Calculated properties

Q: What does B2GP-PLYP-D3(BJ)//ωB97X-D3(BJ) give for the ionizing collision of an electron with a free InOBr molecule producing InO + Br⁺ + 2e (remark: not checked against measurements)?
A: The 0 K thermochemical limit for the reaction is 14.53 eV.

Q: What does B2GP-PLYP-D3(BJ)//ωB97X-D3(BJ) give for the gas-phase ion-pair formation e⁻ + SbHBr2 → SbHBr⁺ + Br⁻ + e⁻ (remark: not checked against measurements)?
A: The 0 K thermochemical limit for the reaction is 7.76 eV.

Q: What does PBE0-D3(BJ)//ωB97X-D3(BJ) give for the gas-phase ion-pair formation e⁻ + HfEtCl3 → HfEtCl2⁺ (rearranged) + Cl⁻ + e⁻ (remark: not checked against measurements)?
A: The 0 K thermochemical limit for the reaction is 8.56 eV.

Task: estimate the r²SCAN-D4//ωB97X-D3(BJ) result for the reaction Si$_2$HCl$_5$(g) + e⁻ → SiCl$_3$SiHCl⁺(g, rearranged) + Cl⁻(g) + e⁻ (parent molecule: pentachlorodisilane) (remark: not checked against measurements).
Answer: 0 K thermochemical limit for the reaction 8.50 eV

Q: What does B2GP-PLYP-D3(BJ)//ωB97X-D3(BJ) give for the ionizing collision of an electron with a free CHF$_2$CF$_2$CHF$_2$ molecule producing CHF$_2$CF$_2$CHF + F⁺ + 2e (parent molecule: 1,1,2,2,3,3-hexafluoropropane) (remark: this method's mean absolute error is over its lab check's limit)?
A: The 0 K thermochemical limit for the reaction is 22.27 eV.

Q: What does CCSD(T)//ωB97X-D3(BJ) give for dissociative electron attachment to gas-phase TaHF$_2$ yielding TaHF⁻ + F (remark: not checked against measurements; a ground state's spin is unsure)?
A: The 0 K thermochemical limit for the reaction is 5.72 eV.

Q: What does B2GP-PLYP-D3(BJ)//ωB97X-D3(BJ) give for the gas-phase dissociative ionization e⁻ + CHF=CF → CHFC⁺ + F + 2 e⁻ (parent molecule: 1,2-difluorovinyl radical) (remark: not checked against measurements)?
A: The 0 K thermochemical limit for the reaction is 15.36 eV.

Q: What does r²SCAN-D4//ωB97X-D3(BJ) give for the reaction OsO$_3$(g) + e⁻ → OsO$_2$⁺(g) + O(g) + 2e⁻ (remark: not checked against measurements)?
A: The 0 K thermochemical limit for the reaction is 16.23 eV.

Q: What does CCSD(T)//ωB97X-D3(BJ) give for the gas-phase dissociative electron attachment e⁻ + TeH(SiMe3) → Te(SiMe3)⁻ + H (remark: not checked against measurements)?
A: The 0 K thermochemical limit for the reaction is 0.51 eV.

Q: What does ωB97M-V//ωB97X-D3(BJ) give for the gas-phase ion-pair formation e⁻ + Mo(NtBu)Br2 → MoBr2⁻ + NtBu⁺ (rearranged) + e⁻ (remark: not checked against measurements)?
A: The 0 K thermochemical limit for the reaction is 8.20 eV.

Task: estimate the ωB97M-V//ωB97X-D3(BJ) result for the gas-phase dissociative ionization e⁻ + SiMe3(StBu) → SiMe3⁺ + StBu + 2 e⁻ (remark: not checked against measurements).
Answer: 0 K thermochemical limit for the reaction 9.97 eV

Task: estimate the CCSD(T)//ωB97X-D3(BJ) result for the reaction HfO$_2$(g) + e⁻ → HfO⁺(g) + O(g) + 2e⁻ (remark: not checked against measurements).
Answer: 0 K thermochemical limit for the reaction 13.17 eV